DFT results

formula	symmetry	system	method	remark	result
m-zirconium oxide	-	Cu-for-Zr substitution	r2SCAN	-	minimum Cu–O interatomic distance in charge state +3 1.79 Å; distance of the Cu atom from the lattice site, charge +3 0.89 Å; minimum Cu–O interatomic distance in charge state +2 1.80 Å; distance of the Cu atom from the lattice site, charge +2 0.68 Å; minimum Cu–O interatomic distance in charge state +1 1.81 Å; distance of the Cu atom from the lattice site, charge +1 0.67 Å
monoclinic gallia	-	Cu interstitial	DD-RSH-CAM	-	minimum Cu–O interatomic distance in charge state +3 1.81 Å; minimum Cu–O interatomic distance in charge state +2 1.79 Å; minimum Cu–O interatomic distance in charge state +1 1.80 Å
rutile GeO2	P42/mnm	Cu on Ge's site	DD-RSH-CAM	this charge state isn't settled	minimum Cu–O interatomic distance in charge state -2 1.98 Å; distance of the Cu atom from the lattice site, charge -2 0.00 Å
cubic SrTiO3	Pm-3m	interstitial Cu	HSE06	-	minimum Cu–O interatomic distance in charge state +3 1.80 Å; minimum Cu–O interatomic distance in charge state +2 1.90 Å; minimum Cu–O interatomic distance in charge state +1 1.91 Å